Calculated properties

Q: What does r2SCAN give for ScWC2 (R-3m)?
A: The elastic constant C<sub>11</sub> is 543 GPa, the elastic constant C<sub>12</sub> is 124 GPa, the elastic constant C<sub>13</sub> is 152 GPa, the elastic constant C<sub>33</sub> is 492 GPa, the elastic constant C<sub>44</sub> is 203 GPa and the elastic constant C<sub>14</sub> is 36.0 GPa.

Task: estimate the r²SCAN+rVV10 result for RbHgInBr<sub>4</sub> (No. 12).
Answer: nearest-neighbour bond length d(In–Br) 2.51 Å, Hg–Hg nearest-neighbor distance 3.32 Å and nearest-neighbour bond length d(Rb–Br) 3.49 Å